Calculated properties

rhombohedral NbAgCo3Ni (#160) by PBEsol+DMFT => largest lasting moment of a d shell in the paramagnet 0.443 μB, largest instantaneous moment of a d shell 1.760 μB, mass enhancement of the quasiparticles 1.704
tetragonal dimanganese arsenide (#129), +1% [100] uniaxial strain by PBEsol (remark: without LO-TO splitting) => top optical phonon 333 cm⁻¹